Simulation summary

| Formula | Space group | Case | Theory | Remark | Substitution energy [eV] |
|---|---|---|---|---|---|
| Ru2PtAl3 | Cmmm | Cd substituting for Al (14-fold site), 1 in 12 | r²SCAN | - | 2.98 |
| Ca-Pd-Bi compound CaPd6Bi | P4/mmm | Ca-site Eu (EuCa), 1-in-4 replacement | GGA-PBEsol | - | -0.31 |
| ordered AgInS0.5Te1.5 | C2 | S-site As (AsS), 1-in-4 replacement | r²SCAN | - | 1.46 |
| Mg-Zn-Sn compound MgZnSn | Cmc21 | Zn-site Co (CoZn), 1-in-8 replacement | GGA-PBEsol | doubtful: it relaxed to a cell whose proportions differ from the given one's by over 8% | 0.01 |
| ordered CdSe0.2Te0.8 | I-4m2 | Te-site As (AsTe) (site 2 of 2), 1-in-12 replacement | HSE | doubtful: it includes the strain energy of another functional's geometry | 2.03 |
| melilite-type Ba2MgGe2O7 | - | O-site Cl (ClO) (next to 1 Ge), 1-in-14 replacement | r²SCAN | - | 3.31 |
| zirconium oxide (ZrO2) | P42/nmc | Zr-site Au (AuZr), 1-in-16 replacement | r²SCAN | - | 12.74 |
| niobium oxide (Nb4O5) | P42/nmc | Nb-site Zr (ZrNb), 1-in-16 replacement | HSE | doubtful: it includes the strain energy of another functional's geometry | -1.22 |
| Mg-Ir-Zn compound MgIrZn2 | I4/mmm | Ir-site Rh (RhIr), 1-in-9 replacement | r²SCAN+rVV10+SOC | doubtful: it includes the strain energy of another functional's geometry | -0.35 |
| Zr4BN2 | Cmcm | N-site F (FN), 1-in-12 replacement | GGA-PBEsol | - | 0.37 |
| In3AlAs3Sb | Pmm2 | S substituting for Sb, 1 in 4 | HSE | - | -0.07 |
| C15 NbCo2 | - | Nb-site Ir (IrNb), 1-in-8 replacement | LDA | doubtful: it includes the strain energy of another functional's geometry | -0.36 |
| chalcopyrite AgAlS2 | - | Ag-site Sc (ScAg), 1-in-8 replacement | WC | doubtful: it includes the strain energy of another functional's geometry | -0.28 |
| Y-Cu-In compound Y4CuIn | P21/m | Y-site Sc (ScY) (12-fold site), 1-in-16 replacement | PET-OMat-S (machine-learned potential) | - | 0.16 |
| Sn5Ge7Si4 | P3m1 | Al substituting for Sn (next to 3 Si and 1 Sn), 1 in 15 | GGA-PBEsol | doubtful | -0.05 |
| In3Te4 | R-3m | Ge substituting for In (site 1 of 2), 1 in 12 | rVV10 | - | 0.53 |